DFT results

[PBEsol] cubic CoGaRuTi (#216), under an applied pressure of 8 GPa: density of states within about 0.2 eV of the Fermi level = 0.129 states/eV per atom
[r²SCAN] trigonal VW₂ (#164): density of states within about 0.2 eV of the Fermi level = 0.508 states/eV per atom, mean Fermi velocity = 6.112 10⁵ m/s, Drude plasma energy (mean over directions) = 6.590 eV, Drude plasma energy (in the basal plane) = 6.400 eV, Drude plasma energy (along c) = 6.954 eV, resistivity times mean free path, ρλ (mean over directions) = 9.102 10⁻¹⁶ Ω m²
[SG4] rhombohedral Au₂CuSn (#160), biaxially strained by -1.5% in the (101̄0) plane, cell otherwise fixed: density of states within about 0.2 eV of the Fermi level = 0.343 states/eV per atom, mean Fermi velocity = 9.727 10⁵ m/s, energy relative to the unstrained cell = 6.939 meV/atom, mean in-plane stress, positive in tension = -3.782 GPa
[r²SCAN+rVV10] hexagonal HfSe (#187): density of states within about 0.2 eV of the Fermi level = 0.067 states/eV per atom
[LDA (VWN)] rhombohedral Co₃CuNbTa (#160), (0001) in-plane biaxial strain of +1.5%: density of states within about 0.2 eV of the Fermi level = 1.194 states/eV per atom
[PBEsol] cubic AuInIrZr (#216): density of states within about 0.2 eV of the Fermi level = 0.625 states/eV per atom, mean Fermi velocity = 4.722 10⁵ m/s, elastic constant C11 = 172.0 GPa, elastic constant C12 = 174.2 GPa, elastic constant C44 = 55.49 GPa
[r²SCAN+rVV10] orthorhombic NbTa₃W₂ (#35): density of states within about 0.2 eV of the Fermi level = 0.930 states/eV per atom
[r²SCAN+rVV10] trigonal S₂Te₄Zr₃ (#156): density of states within about 0.2 eV of the Fermi level = 0.156 states/eV per atom, shear modulus (Hill average) = 20.17 GPa, Young's modulus (Hill average) = 49.34 GPa, elastic constant C11 = 90.80 GPa, elastic constant C12 = 19.73 GPa, elastic constant C13 = 10.41 GPa
[SCAN+rVV10] Ba2CuIn (Fm-3m): density of states within about 0.2 eV of the Fermi level = 0.866 states/eV per atom, mean Fermi velocity = 3.996 10⁵ m/s
[rMS-RPBEl] BaSrCo2Ga2Sn4 (Amm2), on the lattice of BaSrPt2Ga2Sn4: density of states within about 0.2 eV of the Fermi level = 0.680 states/eV per atom
[LDA] rhombohedral GePb₉ (#160) (remark: doubtful): density of states within about 0.2 eV of the Fermi level = 0.308 states/eV per atom
[OFR2] tetragonal Ru₃Ti₂Zr (#123): density of states within about 0.2 eV of the Fermi level = 0.257 states/eV per atom
[r²SCAN] Y2N (I41/amd): density of states within about 0.2 eV of the Fermi level = 0.940 states/eV per atom
[LDA] D019 WCo3 (P63/mmc), -3% uniaxial strain along [0001], other dimensions held: density of states within about 0.2 eV of the Fermi level = 0.995 states/eV per atom, largest spin moment on one atom = 0.000 μB
[HSEsol+SOC] orthorhombic SiTa (#62), uniaxial strain ∥ [001]: -1%: density of states within about 0.2 eV of the Fermi level = 0.407 states/eV per atom, energy relative to the unstrained cell = 1.799 meV/atom, uniaxial stress, positive in tension = -3.842 GPa
[v2-sregTM] tetragonal Cu₅SbY (#123), with the lattice vectors of YPd₅Sb: density of states within about 0.2 eV of the Fermi level = 0.530 states/eV per atom
[PBEsol] cubic Au₂GaMn (#225), with the lattice vectors of MnCu₂Ga: density of states within about 0.2 eV of the Fermi level = 0.352 states/eV per atom, mean Fermi velocity = 7.711 10⁵ m/s, spin polarisation near the Fermi level = -15.85 %, largest spin moment on one atom = 3.201 μB
[PBEsol] tetragonal Al₃Ni₂Ta (#123): density of states within about 0.2 eV of the Fermi level = 0.388 states/eV per atom, shear modulus (Hill average) = 87.73 GPa, Young's modulus (Hill average) = 224.9 GPa, elastic constant C11 = 288.6 GPa, elastic constant C12 = 99.19 GPa, elastic constant C13 = 140.2 GPa
[optB86b-vdW] Hf4SnC2Se (P-6m2): density of states within about 0.2 eV of the Fermi level = 0.325 states/eV per atom
[r²SCAN] hexagonal C₂N₃Nb₃Ta₂ (#187), with the lattice vectors of Ta₂Mo₃C₂N₃: density of states within about 0.2 eV of the Fermi level = 0.379 states/eV per atom
[r²SCAN] cubic Pd₇Zn (#225), with the lattice vectors of Au₇Zn: density of states within about 0.2 eV of the Fermi level = 1.708 states/eV per atom
[MS2] tetragonal Ag₃PdZr₄ (#123): density of states within about 0.2 eV of the Fermi level = 1.020 states/eV per atom
[HSE06] tetragonal CrFeV₄ (#123), (001) in-plane biaxial strain of +2%: density of states within about 0.2 eV of the Fermi level = 0.456 states/eV per atom, energy relative to the unstrained cell = 13.59 meV/atom, mean in-plane stress, positive in tension = 8.736 GPa
[PBEsol] rhombohedral GeIr₃La₂ (#166): density of states within about 0.2 eV of the Fermi level = 0.611 states/eV per atom, shear modulus (Hill average) = 36.71 GPa, Young's modulus (Hill average) = 102.5 GPa, elastic constant C11 = 271.8 GPa, elastic constant C12 = 97.11 GPa, elastic constant C13 = 116.9 GPa
[r²SCAN+SOC] hexagonal Cu₂GaZr (#194), with the lattice vectors of ZrCu₂Sn: density of states within about 0.2 eV of the Fermi level = 0.499 states/eV per atom
[r²SCAN] MnGa (P213), at 5 GPa: density of states within about 0.2 eV of the Fermi level = 0.501 states/eV per atom, spin polarisation near the Fermi level = -58.27 %, largest spin moment on one atom = 3.282 μB
[rVV10] trigonal NbNiTe (#156), with the lattice vectors of NiSbTe: density of states within about 0.2 eV of the Fermi level = 0.861 states/eV per atom, mean Fermi velocity = 1.650 10⁵ m/s, spin polarisation near the Fermi level = 52.90 %, largest spin moment on one atom = 0.565 μB
[PBEsol] WCu (P4/mmm), on the lattice of WIr: density of states within about 0.2 eV of the Fermi level = 0.793 states/eV per atom, mean Fermi velocity = 4.516 10⁵ m/s, Drude plasma energy (mean over directions) = 6.320 eV, Drude plasma energy (in the basal plane) = 6.962 eV, Drude plasma energy (along c) = 4.783 eV, resistivity times mean free path, ρλ (mean over directions) = 7.565 10⁻¹⁶ Ω m²
[HSE06] tetragonal Al₂CaSi₂ (#129), with the lattice vectors of CaGa₂Al₂: density of states within about 0.2 eV of the Fermi level = 0.455 states/eV per atom
[HISS] hexagonal Ge₂Ni₆Si (#189): density of states within about 0.2 eV of the Fermi level = 0.187 states/eV per atom
[HSEsol] hexagonal Al₃Cu₂Y (#191): density of states within about 0.2 eV of the Fermi level = 0.215 states/eV per atom
[LAK] orthorhombic Ir₂Ru (#71): density of states within about 0.2 eV of the Fermi level = 0.827 states/eV per atom, mean Fermi velocity = 6.148 10⁵ m/s